First-principles data

crystal	symmetry	system	method	remark	result
Mn3GeC	R-3m	substitutional lead on the germanium site (PbGe), 1 in 7	r2SCAN	-	a-axis length 5.738 Å; c lattice constant 7.022 Å; ⟨d_NN⟩ (dopant site, 12-fold coordination) 2.960 Å; relative change in volume per atom 1.510 %
Ca2LaAgF8	I4/mmm	Sr substituting for Ca, 1 in 4	SG4	-	substitution energy -0.04 eV
Zn3AsCl3	Pm	substitutional germanium on the arsenic site (GeAs), 1 in 4	LDA	-	calculated energy gap between occupied and unoccupied states 0.000 eV
rhombohedral BiAlO3	R3c	Au substituting for Al, 1 in 8	LDA	doubtful: it includes the strain energy of another functional's geometry	substitution energy 10.49 eV
Bi2O2Se (bismuth oxyselenide)	I4/mmm	substitutional cobalt on the bismuth site (CoBi), 1 in 10	r2SCAN+rVV10	-	net magnetic moment of the simulation cell (spin only) 2 Bohr magnetons; maximum site-projected spin moment 1.683 Bohr magnetons
beta-cadmium oxalate	-	-	HSE06	-	a-axis length 5.924 Å; unit cell dimension b 5.404 Å; c lattice constant 6.489 Å; conventional unit-cell parameter β 124.2 °
Ca2AlBiO6	P21/c	Sn substituting for Bi, 1 in 4	HSE06	doubtful	calculated widest DOS gap near the Fermi level E_F 2.862 eV
TiTa	P4/nmm	(001) surface, 19.3 Å film	HSE06	-	DOS near E_F (about ±0.2 eV) 1.274 states/eV per atom
PdTa	P4/nmm	(110) slab, 9.3 Å film	r2SCAN+SOC	-	calculated band-gap energy 0.00 eV
Tl5Se2I	I4/mcm	neutral thallium-site vacancy (VTl) (6-fold site), 32-atom cell	r2SCAN	-	mean outward NN displacement Δr around the defect 0.030 Å; maximum atomic displacement in the host lattice 0.161 Å
VZrHfS6	Cm	-	LDA	-	DOS near E_F (about ±0.2 eV) 0.512 states/eV per atom; spin polarization near the Fermi level 96.57 %; maximum site-projected spin moment 0.990 Bohr magnetons
Sn2S3Te	C2/m	free-standing 2D crystal, 1 layer	rVV10	-	ionization energy 6.08 eV
Nb10Ti	C2/m	(001) slab, 6.2 Å film	HSE06	-	DOS near E_F (about ±0.2 eV) 0.896 states/eV per atom
Ru2CaO6	P-31m	(11-20) slab, 10.4 Å film	r2SCAN	-	surface energy 0.89 J/m²
Zr2PbC	P63/mmc	(11-20) surface, 8.4 Å film	vdW-DF	-	DOS near E_F (about ±0.2 eV) 0.515 states/eV per atom
Pd2V	Immm	(100) slab, 9.4 Å film	PBEsol	-	surface energy 2.38 J/m²